| Crystal | Space group | Case | Method | Remark | ΔE_sub [eV] |
|---|---|---|---|---|---|
| Ti3Zr3Ge2P | P-62m, No. 189 | W-on-Ti substitution (W_{Ti}), 1 of 9 replaced | PBEsol | - | 1.24 |
| RhNi5Cu6 | P2/m | Al substituting for Ni (next to 8 Cu and 4 Ni), 1 in 10 | MACE-MPA-0 (machine-learned potential) | - | -1.51 |
| ordered In0.125Al0.875As | Pmm2, No. 25 | Zn-on-In substitution (Zn_{In}), 1 of 4 replaced | HSE06 | doubtful: it includes the strain energy of another functional's geometry | 0.88 |
| Pt3Ru2 | R-3m, No. 166 | Ag-on-Pt substitution (Ag_{Pt}) (next to 12 Pt), 1 of 21 replaced | PET-OMAD-S (machine-learned potential) | - | 0.34 |
| Ga8NiMg2 | Cmmm, No. 65 | Pb-on-Ga substitution (Pb_{Ga}) (site 2 of 3), 1 of 24 replaced | r2SCAN+SOC | doubtful: it includes the strain energy of another functional's geometry | 0.76 |
| ordered ScP0.5As0.5 | P4/mmm, No. 123 | Se-on-As substitution (Se_{As}), 1 of 8 replaced | optB88-vdW | - | -1.08 |
| pyrite-type palladium pernitride | - | Sc-on-Pd substitution (Sc_{Pd}), 1 of 8 replaced | PBEsol | doubtful | -3.32 |
| Ag3AuSc2 | P4mm, No. 99 | In-on-Ag substitution (In_{Ag}) (next to 5 Ag and 5 Sc), 1 of 12 replaced | r2SCAN | - | -0.19 |
| tantalum digermanide | P3212, No. 153 | Si-on-Ge substitution (Si_{Ge}), 1 of 18 replaced | r2SCAN | - | -0.29 |
| Zr3Ir2NiZnAl2 | Cm | Ta substituting for Zr (site 1 of 2), 1 in 9 | r2SCAN | - | 0.88 |
| ferroelectric lithium niobate | R3c, No. 161 | Pd-on-Nb substitution (Pd_{Nb}), 1 of 8 replaced | HSE06 | doubtful: it includes the strain energy of another functional's geometry | 11.50 |
| GeAsSe | - | Te-on-As substitution (Te_{As}) in a sheet, 1 of 12 replaced | r2SCAN | doubtful | 0.86 |